Relaxed structures from a DFT study of K on Al's site in InAl3P4 (P-43m)

They can include metastable forms and reference structures, such as a clean host or a free molecule. Learned potentials proposed many of the starting structures, and made any amorphous part.

A periodic cell (Al17In6KP24, charge -2), relaxed in r2SCAN with forces of up to 0.14 eV/Å left:
48
Lattice="-5.5794 -5.5794 5.5794 -5.5794 5.5794 5.5794 -5.5794 0 -11.1589" pbc="T T T"
P -9.72 -1.545 -6.959
P -7.214 1.278 -6.967
Al -8.325 -2.895 -5.564
In -5.63 -0.046 -5.618
Al -8.429 2.682 -5.61
In -11.147 5.533 -5.555
P -9.548 -4.309 -4.227
P -7.026 -1.494 -4.095
P -9.743 1.403 -4.105
Al -2.797 -0.037 -2.793
Al -8.263 0.072 -2.778
Al -11.163 2.752 -2.795
Al -5.585 -2.775 -2.731
K -10.938 -2.408 -2.554
P -7.035 -4.169 -1.461
P -12.596 1.403 -1.501
P -6.925 1.55 -1.493
P -9.697 4.087 -1.477
P -4.136 -1.45 -1.416
P -9.121 -0.964 -0.933
In -11.152 0.037 0.049
In -5.643 -0.016 0.015
Al -8.366 2.77 -0.023
Al -8.261 -2.813 0.081
P -9.683 -4.185 1.413
P -12.592 -1.546 1.375
P -7.033 4.111 1.434
P -4.152 1.409 1.452
P -9.717 1.521 1.51
P -6.969 -1.489 1.576
Al -11.093 -2.775 2.698
Al -13.9 -0.089 2.725
Al -2.865 -0.088 2.829
Al -8.361 0.02 2.777
Al -5.579 2.777 2.762
Al -5.588 -2.828 2.894
P -9.715 -1.451 4.043
P -7.035 1.484 4.104
P -4.148 4.087 4.098
P -7.069 -4.187 4.153
Al -8.453 -2.81 5.528
In -11.141 -0.029 5.559
In -5.644 -0.038 5.57
Al -8.383 2.772 5.597
P -7.314 -1.332 6.833
P -9.775 1.483 7.046
P -7.057 4.087 7.051
Al -8.441 -0.003 8.313

A periodic cell (Al17In6KP24, atomic moments summing to 1 μB), relaxed in r2SCAN with forces of up to 0.11 eV/Å left:
48
Lattice="-5.5794 -5.5794 5.5794 -5.5794 5.5794 5.5794 -5.5794 0 -11.1589" pbc="T T T"
P -9.73 -1.583 -6.984
P -7.448 0.99 -6.602
In -11.069 0.037 -5.629
Al -8.331 -2.881 -5.518
In -5.437 -0.082 -5.546
Al -8.469 2.783 -5.472
P -9.634 -4.151 -4.095
P -6.991 -1.472 -4.112
P -12.58 4.121 -4.124
P -9.732 1.422 -4.025
Al -2.758 -0.022 -2.801
Al -8.272 0.008 -2.747
Al -11.176 2.786 -2.749
K -11.735 -2.623 -2.626
P -7.002 -4.14 -1.471
P -15.25 -1.479 -1.481
P -4.095 -1.451 -1.46
P -6.935 1.5 -1.478
P -9.633 4.101 -1.503
P -9.487 -1.359 -1.361
P -12.583 1.426 -1.446
Al -8.281 -2.764 -0.003
In -16.638 0.023 0.049
In -11.045 -0.004 -0.017
In -5.556 -0.009 -0.013
Al -8.32 2.78 -0.028
P -9.626 -4.122 1.432
P -12.561 -1.477 1.389
P -6.999 4.128 1.427
P -6.99 -1.429 1.486
P -4.087 1.443 1.468
P -9.675 1.505 1.456
Al -11.12 -2.787 2.709
Al -13.89 -0.005 2.718
Al -5.637 -2.796 2.819
Al -2.881 -0.149 2.781
Al -8.339 0.041 2.754
Al -11.135 2.787 2.811
Al -5.562 2.803 2.76
P -9.714 -1.425 4.02
P -7.02 -4.175 4.143
P -7.006 1.49 4.104
Al -8.465 -2.837 5.45
In -11.133 -0.004 5.541
Al -8.342 2.811 5.577
P -7.491 -1.035 6.588
P -9.767 1.533 7.008
Al -8.478 0.131 8.383

A periodic cell (Al17In6KP24, charge +2), relaxed in r2SCAN with forces of up to 0.13 eV/Å left:
48
Lattice="-5.5794 -5.5794 5.5794 -5.5794 5.5794 5.5794 -5.5794 0 -11.1589" pbc="T T T"
P -7.015 -1.417 -9.625
P -9.77 -1.574 -6.959
P -7.472 0.964 -6.482
In -5.361 -0.015 -5.584
Al -8.279 -2.737 -5.469
In -11.151 -5.387 -5.355
Al -8.535 2.77 -5.397
P -6.837 -1.46 -4.142
P -9.803 1.385 -3.975
P -9.542 -3.726 -3.671
Al -8.251 -0.076 -2.878
Al -5.595 2.748 -2.88
K -12.361 -2.74 -2.765
Al -2.723 -0.011 -2.8
Al -11.191 2.807 -2.692
P -9.499 -1.888 -1.864
P -4.049 -1.465 -1.5
P -6.984 1.398 -1.505
P -9.596 4.121 -1.516
P -12.615 1.437 -1.383
P -15.296 -1.359 -1.332
In -11.086 -0.214 -0.198
Al -8.211 -2.88 -0.078
Al -8.283 2.765 -0.062
In -5.492 -0.001 -0.028
P -9.645 1.353 1.283
P -9.595 -4.086 1.437
P -12.608 -1.463 1.398
P -7.017 -1.421 1.381
P -6.986 4.127 1.423
P -4.08 1.49 1.516
Al -8.34 0.004 2.717
Al -11.028 2.708 2.734
Al -5.684 -2.764 2.786
Al -13.796 0.054 2.846
Al -5.572 2.864 2.821
Al -2.913 -0.128 2.86
P -9.743 -1.459 3.975
P -12.395 1.4 4.139
P -7.036 1.497 4.072
P -7.029 -4.109 4.18
Al -8.509 -2.78 5.448
In -5.555 0.05 5.538
In -11.015 -0.048 5.61
Al -8.311 2.84 5.572
P -7.613 -0.903 6.562
P -9.743 1.6 7.04
Al -8.521 0.2 8.442

A periodic cell (Al17In6KP24, charge +2, atomic moments summing to 1 μB), relaxed in r2SCAN with forces of up to 0.14 eV/Å left:
48
Lattice="-5.5794 -5.5794 5.5794 -5.5794 5.5794 5.5794 -5.5794 0 -11.1589" pbc="T T T"
P -7.024 -1.418 -9.619
P -7.499 0.944 -6.46
In -5.329 0.004 -5.602
Al -8.277 -2.739 -5.482
In -11.156 -5.397 -5.363
Al -8.555 2.779 -5.387
P -6.838 -1.43 -4.181
P -9.806 1.385 -3.968
P -9.515 -3.737 -3.679
Al -8.237 -0.062 -2.878
Al -5.586 2.759 -2.882
Al -2.728 -0.016 -2.8
K -12.236 -2.748 -2.736
Al -11.196 2.803 -2.695
P -9.463 -1.869 -1.849
P -4.059 -1.467 -1.505
P -6.974 1.408 -1.505
P -9.589 4.122 -1.528
P -12.621 1.431 -1.39
P -15.307 -1.37 -1.339
In -11.079 -0.2 -0.194
Al -8.192 -2.869 -0.067
Al -8.284 2.766 -0.063
In -5.491 -0.002 -0.028
P -9.651 1.364 1.287
P -9.58 -4.079 1.435
P -12.604 -1.469 1.382
P -7.014 -1.409 1.397
P -6.993 4.13 1.418
P -4.085 1.489 1.529
Al -8.348 0.011 2.727
Al -11.041 2.725 2.719
Al -5.685 -2.771 2.79
Al -13.782 0.046 2.834
Al -5.591 2.857 2.82
Al -2.941 -0.148 2.866
P -9.75 -1.455 3.982
P -12.402 1.409 4.127
P -7.04 1.49 4.09
P -7.037 -4.115 4.178
P -4.215 -1.593 4.213
Al -8.52 -2.79 5.45
In -5.551 0.051 5.542
In -11.04 -0.042 5.597
Al -8.326 2.836 5.575
P -7.61 -0.923 6.573
P -9.765 1.59 7.029
Al -8.537 0.193 8.439

A periodic cell (Al17In6KP24, charge +4), relaxed in r2SCAN:
48
Lattice="-5.5794 -5.5794 5.5794 -5.5794 5.5794 5.5794 -5.5794 0 -11.1589" pbc="T T T"
P -7.032 -1.37 -9.596
P -7.491 0.75 -6.273
In -5.093 0.096 -5.671
Al -8.429 -2.683 -5.554
In -11.151 0.032 -5.569
In -11.13 -5.438 -5.375
Al -8.535 2.722 -5.31
P -7.255 -0.839 -4.704
P -9.931 1.471 -3.929
P -9.493 -3.67 -3.672
Al -8.378 0.059 -2.855
Al -5.563 2.752 -2.865
Al -2.683 -0.012 -2.788
K -12.297 -2.886 -2.648
Al -11.257 2.87 -2.65
P -9.47 -1.851 -1.895
P -9.525 4.104 -1.565
P -4.035 -1.429 -1.465
P -6.961 1.405 -1.503
P -15.257 -1.412 -1.285
P -12.653 1.487 -1.337
In -11.128 -0.181 -0.205
Al -8.209 -2.803 -0.098
Al -8.234 2.781 -0.069
In -5.495 0.028 0.007
P -9.606 1.33 1.236
P -12.567 -1.477 1.389
P -6.996 -1.422 1.373
P -9.503 -4.031 1.479
P -6.967 4.097 1.469
P -4.059 1.489 1.566
Al -8.324 -0.023 2.725
Al -5.731 -2.824 2.759
Al -13.769 0.062 2.772
Al -2.958 -0.169 2.907
Al -10.73 2.479 2.939
Al -5.53 2.844 2.864
P -9.726 -1.45 4.006
P -4.335 -1.586 4.131
P -12.418 1.429 4.118
P -7.074 1.498 4.105
P -7.024 -4.135 4.207
Al -8.506 -2.807 5.477
In -11.06 -0.062 5.604
Al -8.303 2.859 5.626
P -7.627 -0.915 6.627
P -9.727 1.547 7.024
Al -8.521 0.189 8.516

A periodic cell (Al17In6KP24, charge -1, atomic moments summing to 0.5 μB), relaxed in r2SCAN with forces of up to 0.12 eV/Å left:
48
Lattice="-5.5794 -5.5794 5.5794 -5.5794 5.5794 5.5794 -5.5794 0 -11.1589" pbc="T T T"
P -9.735 -1.566 -7
P -7.426 1.002 -6.606
In -11.069 0.05 -5.624
Al -8.328 -2.856 -5.518
In -5.479 -0.081 -5.529
Al -8.446 2.761 -5.493
P -9.605 -4.177 -4.118
P -6.979 -1.495 -4.073
P -12.584 4.131 -4.119
P -9.737 1.446 -4.021
Al -2.76 -0.015 -2.797
K -11.786 -2.703 -2.738
Al -8.294 0 -2.739
Al -11.182 2.791 -2.742
P -15.239 -1.468 -1.483
P -4.087 -1.46 -1.453
P -6.953 1.487 -1.467
P -9.648 4.11 -1.484
P -6.995 -4.15 -1.446
P -9.528 -1.405 -1.404
P -12.588 1.437 -1.435
Al -8.302 -2.754 -0.008
In -16.637 0.013 0.035
In -11.041 -0.022 -0.032
In -5.547 -0.004 -0.006
Al -8.323 2.79 -0.021
P -9.639 -4.127 1.44
P -12.568 -1.479 1.393
P -6.995 4.14 1.426
P -7.007 -1.424 1.478
P -4.08 1.449 1.46
P -9.669 1.491 1.456
Al -11.142 -2.798 2.708
Al -13.883 -0.013 2.734
Al -5.651 -2.786 2.822
Al -2.861 -0.121 2.807
Al -8.335 0.04 2.776
Al -11.131 2.764 2.824
Al -5.546 2.819 2.751
P -9.727 -1.445 4.015
P -7.031 -4.167 4.15
P -6.984 1.511 4.084
Al -8.446 -2.795 5.47
In -11.103 -0.001 5.556
Al -8.326 2.801 5.583
P -7.477 -1.002 6.574
P -9.763 1.549 7.032
Al -8.446 0.121 8.365

A periodic cell (Al17In6KP24, charge +1, atomic moments summing to 0.5 μB), relaxed in r2SCAN:
48
Lattice="-5.5794 -5.5794 5.5794 -5.5794 5.5794 5.5794 -5.5794 0 -11.1589" pbc="T T T"
P -9.738 -1.57 -6.997
P -7.445 0.981 -6.598
In -11.077 -5.528 -5.513
Al -8.334 -2.851 -5.529
In -5.427 -0.087 -5.544
Al -8.492 2.775 -5.469
P -9.612 -4.119 -4.066
P -6.969 -1.492 -4.124
P -12.58 4.127 -4.127
P -9.76 1.414 -4.031
Al -8.235 0.032 -2.826
Al -2.746 -0.029 -2.797
Al -11.182 2.797 -2.751
K -11.771 -2.583 -2.603
P -15.254 -1.46 -1.461
P -4.086 -1.464 -1.474
P -12.604 1.438 -1.457
P -6.955 1.474 -1.465
P -9.637 4.098 -1.502
P -9.386 -1.299 -1.284
Al -8.229 -2.847 0.032
In -11.137 -0.003 -0.005
In -5.527 -0.012 -0.017
Al -8.317 2.787 -0.028
P -9.634 -4.135 1.447
P -12.589 -1.5 1.405
P -9.666 1.465 1.422
P -6.994 4.127 1.426
P -6.996 -1.416 1.465
P -4.081 1.453 1.47
Al -11.136 -2.809 2.719
Al -13.885 -0.009 2.747
Al -5.644 -2.796 2.802
Al -2.885 -0.149 2.768
Al -8.344 0.026 2.763
Al -11.115 2.764 2.797
Al -5.557 2.814 2.764
P -9.728 -1.442 4.018
P -7.018 -4.164 4.14
P -12.551 1.418 4.104
P -7.01 1.495 4.085
Al -8.47 -2.837 5.443
In -5.508 0.044 5.505
In -11.116 -0.017 5.555
Al -8.334 2.81 5.569
P -7.506 -1.018 6.578
P -9.764 1.544 7.001
Al -8.496 0.141 8.383

A periodic cell (Al17In6KP24, charge +1, atomic moments summing to 1.5 μB), relaxed in r2SCAN with forces of up to 0.12 eV/Å left:
48
Lattice="-5.5794 -5.5794 5.5794 -5.5794 5.5794 5.5794 -5.5794 0 -11.1589" pbc="T T T"
P -7.446 0.987 -6.607
In -5.427 -0.077 -5.556
In -11.084 -5.53 -5.513
Al -8.337 -2.851 -5.533
Al -8.494 2.776 -5.471
P -9.608 -4.13 -4.075
P -6.974 -1.484 -4.133
P -12.585 4.125 -4.128
P -9.763 1.415 -4.034
Al -8.233 0.041 -2.827
Al -2.748 -0.031 -2.799
Al -11.186 2.794 -2.755
K -11.72 -2.575 -2.586
P -15.263 -1.464 -1.46
P -4.087 -1.465 -1.475
P -12.607 1.438 -1.457
P -6.952 1.48 -1.466
P -9.64 4.099 -1.508
P -9.368 -1.277 -1.266
Al -8.224 -2.845 0.035
In -11.137 0.005 0
In -5.528 -0.012 -0.02
Al -8.321 2.79 -0.031
P -9.633 -4.134 1.442
P -12.585 -1.505 1.402
P -9.665 1.471 1.426
P -6.997 4.125 1.425
P -6.992 -1.416 1.468
P -4.086 1.451 1.471
Al -11.131 -2.806 2.718
Al -13.883 -0.014 2.743
Al -5.642 -2.8 2.806
Al -2.888 -0.15 2.769
Al -8.345 0.025 2.763
Al -11.118 2.769 2.793
Al -5.562 2.81 2.764
P -9.726 -1.443 4.02
P -7.023 -4.167 4.139
P -12.555 1.419 4.1
P -7.013 1.49 4.09
P -4.162 -1.572 4.162
Al -8.471 -2.84 5.447
In -5.514 0.036 5.512
In -11.118 -0.017 5.552
Al -8.338 2.806 5.57
P -7.504 -1.033 6.593
P -9.767 1.539 7.002
Al -8.499 0.134 8.387

A periodic cell (Al17In6KP24, charge +3, atomic moments summing to 0.5 μB), relaxed in r2SCAN:
48
Lattice="-5.5794 -5.5794 5.5794 -5.5794 5.5794 5.5794 -5.5794 0 -11.1589" pbc="T T T"
P -7.06 -1.377 -9.598
P -9.695 4.163 -6.869
P -7.466 0.705 -6.224
In -5.064 0.128 -5.701
Al -8.432 -2.703 -5.557
In -11.149 -5.422 -5.365
Al -8.552 2.71 -5.302
P -7.227 -0.89 -4.674
P -9.929 1.451 -3.917
P -9.504 -3.677 -3.661
Al -8.363 0.055 -2.852
Al -2.681 -0.012 -2.797
Al -11.278 2.86 -2.657
K -12.312 -2.93 -2.583
P -9.46 -1.87 -1.893
P -9.534 4.097 -1.573
P -4.038 -1.421 -1.482
P -6.951 1.409 -1.507
P -12.671 1.467 -1.351
In -11.11 -0.2 -0.237
Al -8.18 -2.816 -0.09
Al -8.23 2.784 -0.073
In -5.477 0.034 0.014
P -9.615 1.346 1.233
P -12.575 -1.482 1.374
P -7.013 -1.392 1.375
P -6.964 4.141 1.418
P -9.504 -4.023 1.478
P -4.059 1.485 1.588
Al -11.144 -2.804 2.715
Al -8.327 0.003 2.743
Al -5.739 -2.798 2.755
Al -13.756 0.059 2.779
Al -5.576 2.861 2.846
Al -2.969 -0.188 2.941
Al -10.781 2.553 2.873
P -9.713 -1.463 4.01
P -12.397 1.434 4.099
P -7.056 1.512 4.096
P -7.034 -4.127 4.197
P -4.348 -1.591 4.168
Al -8.489 -2.8 5.503
In -11.004 -0.033 5.598
In -5.589 0.073 5.558
Al -8.321 2.837 5.608
P -7.543 -0.99 6.676
P -9.754 1.578 7.053
Al -8.534 0.167 8.474

A periodic cell (Al17In6KP24, charge +4), relaxed in r2SCAN with forces of up to 0.25 eV/Å left:
48
Lattice="-5.5794 -5.5794 5.5794 -5.5794 5.5794 5.5794 -5.5794 0 -11.1589" pbc="T T T"
P -7.074 -1.458 -9.608
P -7.04 1.596 -7.042
Al -7.893 -2.206 -6.132
In -5.564 0.098 -5.56
In -11.191 0.008 -5.518
Al -8.394 2.839 -5.511
K -9.13 -4.422 -4.373
P -7.064 -1.446 -4.119
P -9.687 1.447 -4.149
P -12.628 -1.446 -3.989
P -11.292 -2.751 -2.767
Al -8.44 -0.007 -2.797
Al -2.828 -0.004 -2.788
Al -11.081 2.765 -2.831
Al -13.996 0.07 -2.74
Al -5.556 2.716 -2.713
P -7.069 -4.088 -1.451
P -9.874 -1.503 -1.498
P -12.555 1.468 -1.467
P -15.274 -1.425 -1.414
P -4.139 -1.444 -1.433
P -7.1 1.418 -1.429
P -9.758 4.056 -1.334
Al -8.449 -2.808 0.009
In -5.618 -0.015 0.008
In -11.143 0.03 0.069
Al -8.374 2.717 0.11
P -7.099 -1.451 1.431
P -4.181 1.491 1.424
P -9.711 -4.125 1.491
P -12.561 -1.491 1.504
P -9.698 1.41 1.525
P -7.046 4.131 1.497
Al -5.601 -2.759 2.724
Al -2.833 0.134 2.731
Al -8.37 -0.027 2.845
Al -11.12 2.781 2.786
Al -5.597 2.766 2.81
Al -13.436 -0.55 3.42
P -7.085 -4.024 4.106
P -4.185 -1.332 4.056
P -9.722 -1.448 4.175
P -7.051 1.447 4.178
In -6.039 5.258 5.235
Al -8.408 -2.767 5.634
In -11.146 0.01 5.647
Al -8.414 2.776 5.595
P -9.716 1.471 7.059

A periodic cell (Al17In6KP24, charge +3, net moment 1 μB), relaxed in HSE06 with forces of up to 0.10 eV/Å left:
48
Lattice="-5.5794 -5.5794 5.5794 -5.5794 5.5794 5.5794 -5.5794 0 -11.1589" pbc="T T T"
P -7.046 -1.364 -9.609
P -9.686 4.166 -6.864
P -7.478 0.712 -6.23
In -5.075 0.118 -5.69
Al -8.434 -2.714 -5.552
In -11.134 -5.435 -5.382
Al -8.549 2.716 -5.295
P -7.245 -0.883 -4.685
P -9.932 1.454 -3.92
P -9.512 -3.671 -3.652
Al -8.371 0.056 -2.854
Al -2.682 -0.011 -2.793
Al -11.275 2.866 -2.659
K -12.309 -2.93 -2.583
P -9.47 -1.868 -1.899
P -9.53 4.099 -1.578
P -4.041 -1.422 -1.47
P -6.957 1.406 -1.505
P -12.661 1.466 -1.349
In -11.117 -0.193 -0.232
Al -8.191 -2.81 -0.097
Al -8.234 2.785 -0.072
In -5.481 0.037 0.02
P -9.619 1.331 1.22
P -12.57 -1.47 1.374
P -7.016 -1.399 1.376
P -6.965 4.131 1.428
P -9.502 -4.018 1.485
P -4.058 1.483 1.586
Al -11.147 -2.802 2.718
Al -8.328 0.002 2.741
Al -5.734 -2.804 2.753
Al -13.762 0.069 2.771
Al -2.97 -0.193 2.935
Al -10.759 2.535 2.882
Al -5.564 2.861 2.85
P -9.714 -1.46 4.013
P -12.399 1.437 4.099
P -7.058 1.516 4.092
P -7.026 -4.133 4.204
P -4.344 -1.598 4.17
Al -8.492 -2.804 5.501
In -5.582 0.081 5.546
In -11.014 -0.037 5.605
Al -8.316 2.837 5.614
P -7.54 -0.982 6.665
P -9.75 1.573 7.05
Al -8.53 0.169 8.476

A periodic cell (Al17In6KP24, charge +1, net moment 1 μB), relaxed in HSE06:
48
Lattice="-5.5794 -5.5794 5.5794 -5.5794 5.5794 5.5794 -5.5794 0 -11.1589" pbc="T T T"
P -9.726 -1.575 -7.006
P -7.429 1.016 -6.66
In -5.458 -0.101 -5.562
Al -8.362 -2.884 -5.534
Al -8.502 2.777 -5.494
P -12.581 4.11 -4.151
P -9.661 -4.125 -4.077
P -7.002 -1.495 -4.131
P -9.766 1.404 -4.057
Al -2.758 -0.039 -2.81
Al -8.215 0.073 -2.842
Al -11.19 2.784 -2.768
K -11.538 -2.443 -2.45
P -7.004 -4.163 -1.491
P -4.093 -1.462 -1.463
P -12.614 1.425 -1.472
P -6.932 1.497 -1.47
P -9.654 4.089 -1.514
P -9.282 -1.137 -1.133
In -16.659 0.035 0.049
In -5.538 -0.014 -0.017
Al -8.332 2.784 -0.04
Al -8.215 -2.859 0.06
In -11.17 0.065 0.057
P -9.653 -4.149 1.427
P -12.594 -1.506 1.395
P -7.007 4.115 1.414
P -6.979 -1.429 1.481
P -4.094 1.437 1.455
P -9.674 1.5 1.459
Al -11.118 -2.789 2.713
Al -2.881 -0.16 2.741
Al -13.925 -0.01 2.714
Al -5.568 2.791 2.746
Al -5.627 -2.812 2.814
Al -8.347 0.019 2.76
Al -11.135 2.791 2.818
P -9.717 -1.441 4.028
P -7.022 -4.19 4.124
P -7.018 1.479 4.086
P -4.124 4.102 4.104
Al -8.463 -2.864 5.439
In -11.137 -0.023 5.541
In -5.518 0.022 5.488
Al -8.344 2.791 5.566
P -7.467 -1.088 6.615
P -9.771 1.515 6.993
Al -8.506 0.105 8.377

A periodic cell (Al17In6KP24, net moment 2 μB), relaxed in HSE06:
48
Lattice="-5.5794 -5.5794 5.5794 -5.5794 5.5794 5.5794 -5.5794 0 -11.1589" pbc="T T T"
P -9.67 4.09 -7.06
P -9.722 -1.582 -6.983
P -7.451 0.973 -6.592
In -11.066 0.051 -5.643
Al -8.329 -2.885 -5.516
In -5.434 -0.095 -5.52
Al -8.464 2.79 -5.46
P -9.636 -4.15 -4.095
P -7.004 -1.477 -4.099
P -12.575 4.123 -4.141
P -9.734 1.424 -4.025
Al -2.76 -0.02 -2.806
Al -11.181 2.788 -2.755
K -11.737 -2.66 -2.662
Al -8.274 0.015 -2.73
P -7.01 -4.132 -1.474
P -4.089 -1.452 -1.455
P -6.938 1.505 -1.46
P -9.642 4.108 -1.508
P -9.501 -1.377 -1.388
P -12.578 1.427 -1.443
Al -8.283 -2.744 -0.007
In -16.63 0.018 0.038
In -11.032 -0.002 -0.017
In -5.553 -0.009 -0.009
Al -8.33 2.79 -0.025
P -9.621 -4.114 1.432
P -12.55 -1.473 1.394
P -6.997 4.129 1.426
P -6.991 -1.423 1.492
P -4.08 1.441 1.462
P -9.67 1.508 1.465
Al -11.125 -2.796 2.714
Al -13.891 -0.002 2.714
Al -5.554 2.802 2.75
Al -5.637 -2.79 2.823
Al -2.882 -0.16 2.768
Al -8.341 0.04 2.766
Al -11.13 2.789 2.814
P -9.723 -1.429 4.027
P -7.016 -4.183 4.141
P -7.002 1.498 4.098
Al -8.465 -2.841 5.441
In -11.139 0.004 5.542
Al -8.343 2.802 5.579
P -7.497 -1.02 6.577
P -9.769 1.533 7.015
Al -8.482 0.135 8.396

A periodic cell (Al17In6KP24, charge -1, net moment 1 μB), relaxed in HSE06:
48
Lattice="-5.5794 -5.5794 5.5794 -5.5794 5.5794 5.5794 -5.5794 0 -11.1589" pbc="T T T"
Al -8.392 -0.081 -8.287
P -9.684 4.075 -7.051
P -9.714 -1.562 -6.968
P -7.195 1.257 -6.875
In -11.076 0.083 -5.653
In -5.57 -0.039 -5.569
Al -8.294 -2.886 -5.53
Al -8.383 2.698 -5.549
P -9.523 -4.273 -4.177
P -6.998 -1.486 -4.08
P -12.598 4.118 -4.099
P -9.709 1.427 -4.044
K -11.459 -2.481 -3.059
Al -2.779 -0.024 -2.771
Al -11.151 2.778 -2.765
Al -5.578 -2.803 -2.746
Al -8.288 -0.003 -2.714
P -12.558 1.415 -1.46
P -9.675 4.107 -1.455
P -7.025 -4.149 -1.438
P -4.115 -1.463 -1.427
P -6.958 1.494 -1.444
P -9.487 -1.369 -1.317
Al -8.31 -2.779 0.043
In -16.656 -0.034 0.044
In -11.081 -0.041 0.012
In -5.581 -0.017 0.018
Al -8.357 2.779 -0.005
P -12.573 -1.524 1.416
P -7.022 4.125 1.447
P -9.656 -4.166 1.45
P -7.01 -1.44 1.524
P -4.105 1.415 1.48
P -9.705 1.49 1.479
Al -11.132 -2.82 2.723
Al -5.558 2.803 2.749
Al -13.877 -0.067 2.763
Al -8.365 0.036 2.782
Al -5.639 -2.782 2.864
P -9.749 -1.436 4.044
P -7.024 1.512 4.095
P -7.032 -4.178 4.179
Al -8.504 -2.844 5.473
In -11.154 -0.002 5.575
Al -8.352 2.808 5.609
P -7.585 -0.942 6.517
P -9.788 1.537 7.043
Al -8.499 0.122 8.419

A periodic cell (Al17In6KP24, charge -2), relaxed in HSE06:
48
Lattice="-5.5794 -5.5794 5.5794 -5.5794 5.5794 5.5794 -5.5794 0 -11.1589" pbc="T T T"
P -9.718 -1.555 -6.958
P -7.211 1.28 -6.96
Al -8.314 -2.902 -5.569
In -5.638 -0.052 -5.605
Al -8.432 2.676 -5.605
In -11.142 5.531 -5.563
P -9.545 -4.305 -4.229
P -7.029 -1.51 -4.08
P -9.748 1.406 -4.096
Al -2.798 -0.036 -2.795
Al -8.261 0.074 -2.777
Al -11.158 2.765 -2.794
Al -5.583 -2.78 -2.721
K -10.957 -2.447 -2.565
P -7.04 -4.173 -1.46
P -12.591 1.408 -1.518
P -6.926 1.552 -1.492
P -9.695 4.109 -1.474
P -4.132 -1.446 -1.408
P -9.143 -0.973 -0.947
In -5.642 -0.011 0.016
Al -8.375 2.766 -0.028
Al -8.26 -2.807 0.079
In -11.163 0.044 0.052
P -9.682 -4.188 1.403
P -12.585 -1.563 1.377
P -4.141 1.406 1.45
P -7.042 4.109 1.426
P -9.72 1.52 1.512
P -6.969 -1.487 1.572
Al -11.085 -2.781 2.703
Al -13.892 -0.088 2.714
Al -5.579 2.774 2.747
Al -2.863 -0.084 2.84
Al -8.358 0.023 2.775
Al -5.596 -2.828 2.898
P -9.714 -1.445 4.047
P -7.032 1.491 4.097
P -4.149 4.074 4.093
P -7.076 -4.189 4.159
Al -8.449 -2.8 5.534
In -11.139 -0.023 5.566
In -5.633 -0.028 5.56
Al -8.375 2.772 5.6
P -7.303 -1.324 6.837
P -9.775 1.495 7.051
P -7.056 4.099 7.054
Al -8.447 -0.002 8.314

A periodic cell (Al17In6KP24, charge -1, net moment 1 μB), relaxed in HSE06:
48
Lattice="-5.5794 -5.5794 5.5794 -5.5794 5.5794 5.5794 -5.5794 0 -11.1589" pbc="T T T"
P -9.738 -1.545 -6.989
P -7.215 1.281 -6.953
Al -8.342 -2.89 -5.592
In -5.637 -0.053 -5.615
Al -8.442 2.682 -5.612
In -11.148 5.545 -5.57
P -9.55 -4.291 -4.233
P -7.032 -1.518 -4.098
P -9.755 1.406 -4.1
Al -2.787 -0.034 -2.8
Al -8.225 0.105 -2.837
Al -11.163 2.77 -2.798
Al -5.583 -2.789 -2.739
K -10.918 -2.445 -2.505
P -7.034 -4.176 -1.47
P -12.601 1.413 -1.523
P -6.944 1.523 -1.454
P -9.699 4.105 -1.478
P -4.118 -1.467 -1.439
P -9.14 -0.97 -0.941
In -5.57 -0.013 0.009
Al -8.37 2.801 -0.019
Al -8.22 -2.862 0.114
In -11.221 0.075 0.086
P -9.696 -4.188 1.412
P -12.598 -1.568 1.392
P -7.029 4.112 1.433
P -6.983 -1.44 1.539
P -4.124 1.419 1.453
P -9.695 1.503 1.495
Al -11.101 -2.794 2.717
Al -13.911 -0.081 2.716
Al -2.854 -0.082 2.83
Al -8.363 0.024 2.811
Al -5.571 2.774 2.756
Al -5.61 -2.829 2.865
P -7.076 -4.176 4.144
P -9.726 -1.458 4.055
P -7.024 1.487 4.103
P -4.149 4.087 4.096
Al -8.429 -2.791 5.541
In -11.134 -0.025 5.569
In -5.635 -0.041 5.561
Al -8.366 2.771 5.596
P -7.267 -1.345 6.868
P -9.771 1.496 7.038
P -7.051 4.103 7.045
Al -8.447 -0.007 8.305

A periodic cell (Al17In6KP24, charge +2, net moment 2 μB), relaxed in HSE06:
48
Lattice="-5.5794 -5.5794 5.5794 -5.5794 5.5794 5.5794 -5.5794 0 -11.1589" pbc="T T T"
P -7.017 -1.414 -9.629
P -9.79 -1.595 -6.947
P -7.5 0.935 -6.456
In -5.324 -0.008 -5.591
Al -8.275 -2.739 -5.477
In -11.155 -5.402 -5.371
Al -8.548 2.783 -5.384
P -6.83 -1.439 -4.173
P -9.803 1.391 -3.97
P -9.518 -3.729 -3.679
Al -8.238 -0.065 -2.884
Al -5.591 2.759 -2.883
Al -2.731 -0.017 -2.795
K -12.232 -2.749 -2.739
Al -11.198 2.803 -2.696
P -9.471 -1.863 -1.857
P -4.061 -1.468 -1.491
P -6.982 1.407 -1.505
P -9.588 4.116 -1.535
P -12.621 1.427 -1.387
P -15.308 -1.36 -1.322
In -11.09 -0.196 -0.192
Al -8.207 -2.869 -0.076
Al -8.292 2.764 -0.06
In -5.498 0.003 -0.024
P -9.659 1.349 1.278
P -9.578 -4.076 1.443
P -12.604 -1.455 1.387
P -7.022 -1.416 1.39
P -6.995 4.122 1.426
P -4.084 1.483 1.524
Al -8.348 0.01 2.725
Al -11.029 2.72 2.722
Al -5.685 -2.769 2.79
Al -13.79 0.057 2.836
Al -5.574 2.861 2.821
Al -2.94 -0.151 2.86
P -9.752 -1.456 3.98
P -12.398 1.411 4.131
P -7.036 1.498 4.078
P -7.034 -4.118 4.182
Al -8.524 -2.791 5.449
In -5.542 0.069 5.525
In -11.037 -0.049 5.607
Al -8.322 2.83 5.577
P -7.606 -0.91 6.558
P -9.764 1.59 7.032
Al -8.539 0.191 8.439
